DFT results

[r2SCAN] amorphous Tm0.7Al0.3O0.91N0.39 on Si (remark: a learned potential made the glass; this method failed its lab check): insulator density = 7.761 g/cm³, insulator's optical permittivity = 4.187
[r2SCAN] amorphous Hf0.9Zr0.1O2 on GaN (remark: a learned potential made the glass): insulator density = 8.398 g/cm³, insulator's optical permittivity = 4.052
[r2SCAN] Al0.6Ta0.4O1.9/Ge insulator-semiconductor interface (remark: a learned potential made the glass; this method failed its lab check): insulator density = 4.990 g/cm³, insulator's optical permittivity = 3.123
[r2SCAN] amorphous Si1O0.8N0.8 on monolayer WS2 (remark: a learned potential made the glass; this method failed its lab check): insulator density = 2.489 g/cm³, insulator's optical permittivity = 2.884
[r2SCAN] Mg0.8Ba0.2O/WS2 monolayer insulator-semiconductor interface (remark: a learned potential made the glass; this method failed its lab check): insulator density = 3.654 g/cm³, insulator's optical permittivity = 3.071
[r2SCAN] Ge0.9Si0.1O2/Ge insulator-semiconductor interface (remark: a learned potential made the glass; this method failed its lab check): insulator density = 3.483 g/cm³, insulator's optical permittivity = 2.513
[r2SCAN] amorphous La0.7Y0.3O1.29N0.14 on 4H-SiC (remark: a learned potential made the glass): insulator density = 5.571 g/cm³, insulator's optical permittivity = 4.321
[r2SCAN] LaScO3/GaN insulator-semiconductor interface (remark: a learned potential made the glass): insulator density = 5.050 g/cm³, insulator's optical permittivity = 4.164
[r2SCAN] Si0.9Al0.1O1.42N0.35/4H-SiC insulator-semiconductor interface (remark: a learned potential made the glass): insulator density = 2.387 g/cm³, insulator's optical permittivity = 2.466
[r2SCAN] La2Ti2O7/InGaAs2 insulator-semiconductor interface (remark: a learned potential made the glass; this method failed its lab check): insulator density = 5.027 g/cm³, insulator's optical permittivity = 4.379
[r2SCAN] Mg0.8Ga0.2O1.1/Si insulator-semiconductor interface (remark: a learned potential made the glass; this method failed its lab check): insulator density = 3.383 g/cm³, insulator's optical permittivity = 2.985
[r2SCAN] TmO1.29N0.14/Ge insulator-semiconductor interface (remark: a learned potential made the glass; this method failed its lab check): insulator density = 9.096 g/cm³, insulator's optical permittivity = 4.066
[r2SCAN] Pr0.8B0.2O1.5/WS2 monolayer insulator-semiconductor interface (remark: a learned potential made the glass; this method failed its lab check): insulator density = 5.920 g/cm³, insulator's optical permittivity = 3.899
[r2SCAN] Zr0.9Si0.1O2/MoS2 monolayer insulator-semiconductor interface (remark: a learned potential made the glass; this method failed its lab check): insulator density = 4.915 g/cm³, insulator's optical permittivity = 4.237
[r2SCAN] Ga0.9Si0.1O1.13N0.28/GaN insulator-semiconductor interface (remark: a learned potential made the glass): insulator density = 4.671 g/cm³
[r2SCAN] B2O3/InAs insulator-semiconductor interface (remark: a learned potential made the glass; this method failed its lab check): insulator density = 1.553 g/cm³, insulator's optical permittivity = 1.930
[r2SCAN] Ge0.6Mg0.4O1.6/GaN insulator-semiconductor interface (remark: a learned potential made the glass): insulator density = 3.734 g/cm³, insulator's optical permittivity = 2.786
[r2SCAN] Zr0.9Ga0.1O1.95/Si insulator-semiconductor interface (remark: a learned potential made the glass; this method failed its lab check): insulator density = 5.135 g/cm³, insulator's optical permittivity = 4.337
[r2SCAN] In0.6Si0.4O1.7/4H-SiC insulator-semiconductor interface (remark: a learned potential made the glass): insulator density = 4.843 g/cm³, insulator's optical permittivity = 3.234
[r2SCAN] Ta0.8Hf0.2O2.06N0.23/GaN insulator-semiconductor interface (remark: a learned potential made the glass): insulator density = 7.377 g/cm³, insulator's optical permittivity = 4.130
[r2SCAN] Nd0.7Ca0.3O1.35/GaN insulator-semiconductor interface (remark: a learned potential made the glass): insulator density = 5.567 g/cm³, insulator's optical permittivity = 3.885
[r2SCAN] amorphous Si1O0.44N1.04 on SiGe3 (remark: a learned potential made the glass; this method failed its lab check): insulator density = 2.609 g/cm³, insulator's optical permittivity = 3.225
[r2SCAN] Mg0.7Er0.3O1.15/GaN insulator-semiconductor interface (remark: a learned potential made the glass): insulator density = 5.271 g/cm³, insulator's optical permittivity = 3.252
[r2SCAN] Ti0.6Sc0.4O1.8/4H-SiC insulator-semiconductor interface (remark: a learned potential made the glass): insulator density = 3.397 g/cm³, insulator's optical permittivity = 4.338
[r2SCAN] Ga2Sn2O7/WSe2 monolayer insulator-semiconductor interface (remark: a learned potential made the glass; this method failed its lab check): insulator density = 5.742 g/cm³, insulator's optical permittivity = 3.838
[r2SCAN] amorphous B0.5Zr0.5O1.07N0.46 on 4H-SiC (remark: a learned potential made the glass): insulator density = 3.903 g/cm³, insulator's optical permittivity = 4.044
[r2SCAN] amorphous Si1O0.8N0.8 on GaN (remark: a learned potential made the glass): insulator density = 2.489 g/cm³, insulator's optical permittivity = 2.884
[r2SCAN] Ga0.6Hf0.4O1.24N0.31/GaN insulator-semiconductor interface (remark: a learned potential made the glass): insulator density = 6.877 g/cm³, insulator's optical permittivity = 4.051
[r2SCAN] Ga0.9La0.1O1.09N0.27/4H-SiC insulator-semiconductor interface (remark: a learned potential made the glass): insulator density = 5.216 g/cm³, insulator's optical permittivity = 3.881
[r2SCAN] Sm0.7Ba0.3O1.35/GaN insulator-semiconductor interface (remark: a learned potential made the glass): insulator density = 6.109 g/cm³, insulator's optical permittivity = 3.682
[r2SCAN] AlBO3/InAs insulator-semiconductor interface (remark: a learned potential made the glass; this method failed its lab check): insulator density = 2.265 g/cm³, insulator's optical permittivity = 2.307
[r2SCAN] HfO2/MoS2 monolayer insulator-semiconductor interface (remark: a learned potential made the glass; this method failed its lab check): insulator density = 8.912 g/cm³, insulator's optical permittivity = 4.128